First-principles data

With optB88-vdW, we obtain for B2 AlSc (space group Pm-3m) an average volume per atom of 19 Å³ per atom.
With PBEsol, we obtain for NiSnO3 (space group R3c) a heat of formation of -1.3 eV atom⁻¹.